the transition state of the gas-phase oxidative addition IrH(CO)3 + CH3CH2I → IrH(C2H5)I(CO)3, singlet path by ωB97X-D3(BJ) => r(C–I) for the bond being broken 2.59 Å, Mayer bond order for the C-I bond being cleaved 0.63, forming Ir–C bond length 2.77 Å, Mayer bond index for the forming Ir-C bond 0.25, forming Ir–I bond length 2.75 Å, Mayer bond index for the forming Ir-I bond 0.43
the gas-phase oxidative addition RuCl4 + CH3CH2I → Ru(C2H5)Cl4I by ωB97X-D3(BJ) => internuclear distance of the reacting C–I bond in the second reactant 2.13 Å, Mayer bond order of the second reactant's reacting carbon–iodine bond 1.03, q(C) (Hirshfeld, reacting atom of reactant 2) -0.08 e